## breakdown of Al(CH3)ClI already adsorbed on Al-terminated θ-CuAl2(001) into co-products AlClI* and CH3*
optB88-vdW//rev-vdW-DF2 results
remark: this method puts whole depositions too far uphill
reaction energy E_rxn, non-interacting separate adsorbates: 0.19 eV

## amorphous InZnO_x (In/Zn = 1/3), O atom (bonded to 4 Zn; 3.85 Å from the defect) at interstitial H (charge +1; as a hydroxyl; nearest metals Zn at 2.3 Å, In at 2.7 Å, Zn at 2.7 Å, Zn at 2.8 Å and In at 2.8 Å)
LAK on r²SCAN geometries results
remark: such values missed their lab check; a learned potential made the glass; the sign means little, as η is near 1
¹⁷O quadrupolar coupling constant C_Q: -1.93 MHz

## gaseous RuF2⁺, quartet, cation of: ruthenium difluoride
r²SCAN-D4//ωB97X-D3(BJ) results
remark: the doublet is spin-contaminated, so the true gap may differ much
ΔEel(quartet → doublet): 0.50 eV

## gaseous WFCl3⁻, quartet, anion of: trichlorofluorotungsten
ωB97X-D3(BJ) results
zero-point vibrational energy (ZPVE): 0.138 eV
smallest harmonic wavenumber: 55 1/cm
harmonic wavenumber of the highest-frequency mode: 587 1/cm

## 4H-SiC(0001), with one H on each top Si atom, etch step (*C)3SiH + F2(g) → (*C)2SiHF + *CF (F2 breaking the Si-C back bond), 0.98 nm² cell
HSE06-D3(BJ)//r²SCAN+rVV10 results
remark: on the hexagonally stacked one of this polytype's two terraces
calculated pre-reaction bandgap of the thin slab with surface states: 3.44 eV
HOMO level of the slab before the etch step (E_vac = 0): -6.51 eV
slab LUMO energy vs. vacuum before the reaction step: -3.07 eV

## ordered Hf0.5Zr0.5O2 in P21, As substituting for O, ordered alloy, lattice site 2a, coordination shell Zr ×2, Hf ×1, O ×1 at avg. 2.21 Å
r2SCAN meta-GGA results
number of unpaired electrons in the +7 charge state: 0.0
number of unpaired electrons in the +5 charge state: 0.0
number of unpaired electrons in the +3 charge state: 0.0
number of unpaired electrons in the +1 charge state: 0.0
number of unpaired electrons in the 0 charge state: 1
number of unpaired electrons in the -1 charge state: 0.0

## gaseous TaF4(OSiMe3)⁻, doublet, anion of: tetrafluoro(trimethylsiloxo)tantalum
ωB97X-D3(BJ) results
maximum F–Ta–O valence angle: 119 °

## doubly H-occupied O vacancy in amorphous indium zinc oxide (In/Zn = 1/5), site-averaged
HSE06 hybrid DFT results
remark: a learned potential made the glass; not checked against measurements; in r2SCAN it would probably ionise first at some sites; a larger cell would probably lower r2SCAN's barrier at most sites
min. single-hop barrier (2 metal-bound H → H2, charge 0): 1.40 eV

## diamond cubic Si in Fd-3m, Mn on Si's site
DD-RSH-CAM results
nearest-neighbor Mn-Si distance (charge state +1): 2.52 angstrom
off-center displacement of Mn (charge state +1): 0.10 angstrom
nearest-neighbor Mn-Si distance (charge state 0): 2.48 angstrom
off-center displacement of Mn (charge state 0): 0.03 angstrom
nearest-neighbor Mn-Si distance (charge state -1): 2.45 angstrom
off-center displacement of Mn (charge state -1): 0.04 angstrom

## sinoite (Si2N2O), defect pair of a vacant Si site and F substituting for O, charge state -2, total spin 1/2, approximate point group C1
HSE06 hybrid DFT results
integrated spin density summed over all F sites: 0.00 electrons
integrated spin density summed over all N sites: 0.97 electrons
integrated spin density summed over all O sites: 0.00 electrons
integrated spin density summed over all Si sites: 0.03 electrons

## gaseous SbFBr2, name: dibromofluoroantimony
CCSD(T)//ωB97X-D3(BJ) results
remark: not checked against measurements
vertical ionization potential: 10.37 eV
adiabatic ionization energy: 10.16 eV
vertical electron affinity (VEA): 0.48 eV
adiabatic electron affinity (AEA): 1.85 eV
VDE (anion): 3.54 eV

## CH3N(CH)CCHN(CH2)CH2* ⟶ CH3N(C)CCHN(CH2)CH2* + H* at the Ni-terminated (100) facet of δ-phase Ni2Si (lattice constants b < a < c)
RPBE//rev-vdW-DF2 results
remark: not checked against measurements
reaction energy E_rxn, non-interacting separate adsorbates: 0.57 eV

## amorphous multicomponent oxide with In, Ga and Zn cations in a mole ratio of 2:1:1, 18 non-hydroxyl O atoms (those within 4 Å of the defect) at an O vacancy holding two H (charge +2; as one H on metal and a hydroxyl; the missing O was bonded to 2 In and 2 Zn; nearest metals Zn at 1.9 Å, In at 2.2 Å, In at 2.2 Å, Zn at 2.6 Å and Zn at 3.5 Å)
r2SCAN meta-GGA results
remark: not checked against measurements; a learned potential made the glass; without the cell's charged background, about 0.2 eV higher per unit of positive charge
average initial-state O 1s core-level binding energy shift relative to the same atoms in the defect-free structure: 0.19 eV

## the reaction 3/2 [RhCl3]2(g) + 17/2 SiH3N(CH3)2(g) → Rh3Si4(s) + 17/2 HN(CH3)2(g) + 9/2 SiCl2(g) + 17/2 H2(g)
r²SCAN+rVV10//rev-vdW-DF2 results
remark: this method missed its lab check, putting depositions too far uphill
electronic contribution to the reaction energy: -8.19 eV
reaction free energy ΔG(T = 200 °C, pi = 1 bar for each gas): -14.75 eV
reaction free energy ΔG(T = 300 °C, pi = 1 bar for each gas): -16.10 eV
reaction free energy ΔG(T = 400 °C, pi = 1 bar for each gas): -17.45 eV

## unsupported (001) nanosheet comprising 8 cationic layers of orthorhombic Pca21-ZrO2, bare surfaces, in-plane lattice vectors optimized, as-cleaved areas, polar c-axis, faces assigned from the as-cleaved polarization
r²SCAN+rVV10 results
remark: not checked against measurements; the film left that phase as it relaxed, and what it became depends on the search
surface excess energy per unit area relative to the parent crystal, averaged over both sides: 1.518 J m⁻²
total energy relative to the bulk m-phase (P21/c): 350.9 meV per cation
vacuum level offset ΔE_vac (positive polar face minus negative polar face): 0.00 eV

## gas-phase dissociative ionization e⁻ + Mg(iPr)Cl → Mg(iPr)⁺ + Cl + 2 e⁻
B2GP-PLYP-D3(BJ)//ωB97X-D3(BJ) results
remark: not checked against measurements
minimum energy thermochemically required for the reaction at 0 K: 11.03 eV